Computed values

[r²SCAN+D3(BJ)] Cu3Au-type Cu3Pd, substitutional arsenic impurity at the copper site, x_As = 16.7%: density of electronic states g(E) within roughly 0.4 eV on either side of the Fermi level = 0.346 states/eV per atom
[DFT (r2SCAN)] Ti2Ir2Co2ZnAl (P-4m2): density of electronic states g(E) within roughly 0.4 eV on either side of the Fermi level = 0.330 states/eV per atom, degree of spin polarisation around EF = 56.59 %, largest atomic spin magnetic moment = 1.085 Bohr magnetons
[DFT (LDA)] SnWMoSeS5 (Cm): density of electronic states g(E) within roughly 0.4 eV on either side of the Fermi level = 0.237 states/eV per atom
[rMS-RPBEl] NiAl3 (Pnma): density of electronic states g(E) within roughly 0.4 eV on either side of the Fermi level = 0.281 states/eV per atom
[r²SCAN+rVV10] As4Ni3PdZr3 (Pm): density of electronic states g(E) within roughly 0.4 eV on either side of the Fermi level = 0.342 states/eV per atom
[DFT (r2SCAN)] A15 GeMo3, substitutional indium impurity at the molybdenum site, 1 out of 24: density of electronic states g(E) within roughly 0.4 eV on either side of the Fermi level = 0.507 states/eV per atom
[DFT-PBEsol] Ta5W4Mo (P4/mmm), Zr substituting for Ta (site 3 of 3), 1 in 20: density of electronic states g(E) within roughly 0.4 eV on either side of the Fermi level = 0.774 states/eV per atom
[HISS] half-Heusler ErNiSb (F-43m): density of electronic states g(E) within roughly 0.4 eV on either side of the Fermi level = 0.027 states/eV per atom, degree of spin polarisation around EF = 6.98 %, largest atomic spin magnetic moment = 3.014 Bohr magnetons
[mBEEF] CaPd6Sn6 (C2/m): density of electronic states g(E) within roughly 0.4 eV on either side of the Fermi level = 0.405 states/eV per atom
[r²SCAN+rVV10] CNTi6 (P-31c), neutral nitrogen on the carbon site, 48-site supercell (remark: doubtful: the average over energy may be far from the value at the Fermi level itself, and can even change the other way): density of electronic states g(E) within roughly 0.4 eV on either side of the Fermi level = 0.809 states/eV per atom
[DFT (LDA)] Pd6NiAu2Sn6 (P3m1), In substituting for Sn (site 4 of 6), 1 in 18: density of electronic states g(E) within roughly 0.4 eV on either side of the Fermi level = 0.424 states/eV per atom
[DFT (LDA)] Hf5Fe2Au (I4/mcm): density of electronic states g(E) within roughly 0.4 eV on either side of the Fermi level = 0.899 states/eV per atom
[DFT (r2SCAN)] FeGa5Ir6 (C2/m): density of electronic states g(E) within roughly 0.4 eV on either side of the Fermi level = 0.467 states/eV per atom, degree of spin polarisation around EF = -19.54 %, largest atomic spin magnetic moment = 3.395 Bohr magnetons
[OFR2] As4Ca2CuPt3 (P-4m2), neutral copper on the arsenic site (site 1 of 3), 30-site supercell: density of electronic states g(E) within roughly 0.4 eV on either side of the Fermi level = 0.407 states/eV per atom
[HISS] SrRhNiGa2 (I-4m2), Pt substituting for Rh, 1 in 5: density of electronic states g(E) within roughly 0.4 eV on either side of the Fermi level = 0.319 states/eV per atom
[r²SCAN+SOC] Zr2PtPdCu2In2 (P-4m2), neutral Zr-on-Pd antisite, 32-atom cell: density of electronic states g(E) within roughly 0.4 eV on either side of the Fermi level = 0.518 states/eV per atom
[hybrid DFT (HSE06)] CSc3Si (Pm-3m), neutral vacant scandium site, 40-site supercell: density of electronic states g(E) within roughly 0.4 eV on either side of the Fermi level = 0.300 states/eV per atom
[vdW-DF2] Pd5AgZn4 (P4/mmm): density of electronic states g(E) within roughly 0.4 eV on either side of the Fermi level = 0.261 states/eV per atom
[DFT-PBEsol] CrN4Ti3 (Pmmm): density of electronic states g(E) within roughly 0.4 eV on either side of the Fermi level = 0.463 states/eV per atom, degree of spin polarisation around EF = 6.84 %, largest atomic spin magnetic moment = 1.875 Bohr magnetons
[hybrid DFT (HSE06)] PdNiGe2 (P21/m), Ga substituting for Ge (8-fold site), 25% Ga: density of electronic states g(E) within roughly 0.4 eV on either side of the Fermi level = 0.220 states/eV per atom
[r²SCAN+rVV10] Fe3Ge (Pm-3m), Ga substituting for Ge, 1 in 8: density of electronic states g(E) within roughly 0.4 eV on either side of the Fermi level = 0.459 states/eV per atom, degree of spin polarisation around EF = -2.39 %, total spin magnetic moment of the cell = 61.39 Bohr magnetons, largest atomic spin magnetic moment = 2.704 Bohr magnetons
[hybrid DFT (HSE06)] AlHf3N (Cmcm), substitutional bismuth impurity at the hafnium site (15-fold site), 1 out of 18: density of electronic states g(E) within roughly 0.4 eV on either side of the Fermi level = 0.386 states/eV per atom
[hybrid DFT (HSE06)] Hf5Sn3 (P63/mcm), substitutional zirconium impurity at the hafnium site (8-fold site), 1 out of 20: density of electronic states g(E) within roughly 0.4 eV on either side of the Fermi level = 0.431 states/eV per atom
[DFT (r2SCAN)] Al4LaY5 (P4/mmm), neutral vacant lanthanum site, 40-site supercell: density of electronic states g(E) within roughly 0.4 eV on either side of the Fermi level = 0.663 states/eV per atom